Task: estimate the ωB97M-V//r2SCAN+rVV10 result for the reaction [C2H3O2]* + Ru(EtCp)(dmpd) → dmpd* + [C2H3O2]Ru(EtCp)* (Ru(EtCp)(dmpd) = (2,4-dimethylpentadienyl)(ethylcyclopentadienyl)ruthenium) at a full inhibitor layer of acetic acid (bound by AcOH + OH* → C2H3O2* + H2O; 3.4 per nm²) on amorphous SiO2 with 4.1 OH/nm² (slab cell with a surface area of 1.45 nm²) (remark: not checked against measurements; a higher saddle may lie on the way; crowded by its periodic images; from a constrained structure, not a true saddle; one patch of a glass that a learned potential made; the slab has a lower form).
Answer: activation barrier relative to the adsorbed state 3.02 eV

Q: What does r2SCAN+rVV10 give for the reaction AsH* → As* + H* (decomposition of an adsorbed fragment; the group's H moves to a surface Si atom that is three or more bonds from its site) bridging neighbouring atoms of two dimers in one row (Si and Si) on clean Si(001)-(2×1) apart from the reaction site (lateral cell area of 2.36 nm²) (remark: the reference surface relaxed to a lower form)?
A: The transition-state interatomic distance of the H–Si bond made in the reaction is 1.81 Å, the d(As–H) at the TS (bond cleaved) is 2.13 Å and the lower bound on the magnitude of the imaginary frequency at the transition state is 856 cm-1.

Q: What does LC-ωPBE-D3(BJ)/SMD//B3LYP-D4 give for the aqueous cleavage of the Si-Si bond of SiH2(OH)-SiH2PH2 (a cluster model of phosphorus-doped silicon) by OH⁻ (3 additional explicit water molecules, 1 M etchant, associative mechanism) (remark: this method missed its lab check; in ωB97M-V/SMD it lies below a neighboring minimum, so is no barrier from that side)?
A: The ΔG‡ of TS2 (Si–Si scission, 25 °C) measured from the separated reactants is 31.3 kJ mol⁻¹.

Q: What does ωB97X-D3(BJ) give for the gas-phase addition WOCl4 + SiH4 → WH(SiH3O)Cl4?
A: The interatomic distance of the former Si–H bond in the product is 4.54 Å, the Mayer's bond order for the ruptured silicon-hydrogen bond in the reaction product is 0.00, the r(W–H) for the bond formed in the product is 1.67 Å, the MBO of the newly formed W–H bond in the product is 0.91, the r(Si–O) for the bond formed in the product is 1.70 Å and the MBO of the newly formed Si–O bond in the product is 0.89.